According to WC, Ti₃Ge [I4/mmm, No. 139] has an energy of formation of -0.43 eV per atom.
According to SevenNet-l3i5 (machine-learned potential), WB4 [P63/mmc] has an energy of formation of -0.13 eV per atom.
According to vdW-DF3-opt2, Pb₂HgSn₃S₆ [C2/m, No. 12] (remark: doubtful: it includes the strain energy of another functional's geometry) has an energy of formation of -0.52 eV per atom.
At the PET-OMat-S (machine-learned potential) level, TiVPd₂Si₄ [P4/mmm, No. 123] shows an energy of formation of -0.42 eV per atom.